Simulation summary

formula & system & theory & remark & minimum Hirshfeld spin population ρs among H atoms bonded only to the central Ge & highest Hirshfeld spin population ρ_spin of an individual monatomic H ligand on the central Ge & integrated Hirshfeld spin density on the methyl group & Hirshfeld ρs(Cl) \\
\hline
gaseous GeH2MeCl⁻ & doublet, anion of: chloro(methyl)germane & ωB97X-D3(BJ) & the ion is at best metastable & 0.03 & 0.12 & 0.05 & 0.19 \\